Formula	Method	Remark	Result
OH on Se's site in free-standing monolayer SnSe (puckered)	r²SCAN+rVV10	a lower bound, as the guest's own compounds aren't counted; not checked against measurements	formation energy when neutral (Sn-rich, with O from O2 gas and H from H2 gas) -1.50 eV; formation energy when neutral (Se-rich, with O from O2 gas and H from H2 gas) -0.84 eV
As on Se's site in free-standing monolayer 1T-HfSe2	rev-vdW-DF2	depends on the cell's size; a lower bound, as the guest's own compounds aren't counted; not checked against measurements	formation energy when neutral (Hf-rich, with As from solid As) 0.10 eV; formation energy when neutral (Se-rich, with As from solid As) 2.02 eV
CH3 at an tellurium site in freestanding monolayer 2H-MoTe2	r²SCAN+rVV10	the same atoms are lower as another defect; a lower bound, as the guest's own compounds aren't counted; not checked against measurements	formation energy when neutral (Mo-rich, with C from graphite and H from H2 gas) 1.80 eV; formation energy when neutral (Te-rich, with C from graphite and H from H2 gas) 2.14 eV
a vacancy of Mo beside O on Se's site in free-standing monolayer 2H-MoSe2	r²SCAN+rVV10	a lower bound, as the guest's own compounds aren't counted; not checked against measurements	formation energy when neutral (Mo-rich, with O from O2 gas) 3.22 eV; formation energy when neutral (Se-rich, with O from O2 gas) 2.19 eV
P_Mo point defect in suspended monolayer 2H-MoS2	rev-vdW-DF2	a lower bound, as the guest's own compounds aren't counted; not checked against measurements	formation energy when neutral (Mo-rich, with P from black P) 5.17 eV; formation energy when neutral (S-rich, with P from black P) 2.49 eV
an adatom of Pd on free-standing monolayer 1T-ZrS2	rev-vdW-DF2	not checked against measurements	formation energy when neutral (from fcc Pd) 0.35 eV
single Zn atom adsorbed on a suspended 2H-WSe2 monolayer	DFT-HSE06	not checked against measurements	formation energy when neutral (from hcp Zn) 1.15 eV
Nb_In in free-standing monolayer InSe	rev-vdW-DF2	a lower bound, as the guest's own compounds aren't counted; not checked against measurements	formation energy when neutral (In-rich, with Nb from bcc Nb) 1.82 eV; formation energy when neutral (Se-rich, with Nb from bcc Nb) 0.93 eV
free-standing GaTe monolayer with an Ni adatom	DFT-HSE06	the same atoms are lower as another defect; a hybrid suits the metal reservoir poorly; not checked against measurements	formation energy when neutral (from fcc Ni) 1.51 eV
adjacent Nb_W–F_S complex in free-standing monolayer 2H-WS2	r²SCAN+rVV10	not checked against measurements	formation energy when neutral (from bcc Nb, F2 gas, bcc W and α-S) -2.71 eV
Os on Pt's site in free-standing monolayer 1T-PtS2	r²SCAN+rVV10	not checked against measurements	formation energy when neutral (from hcp Os and fcc Pt) 1.46 eV
an adatom of Fe on free-standing monolayer h-BN	DFT-HSE06	a hybrid suits the metal reservoir poorly; not checked against measurements	formation energy when neutral (from bcc Fe) 3.31 eV
free-standing BiOCl monolayer with an Cl adatom	rev-vdW-DF2	not checked against measurements	formation energy when neutral (from Cl2 gas) 0.84 eV
one Cl adatom on the S-terminated face of free-standing Janus MoSSe monolayer (2H phase)	r²SCAN+rVV10	not checked against measurements	formation energy when neutral (from Cl2 gas) 0.42 eV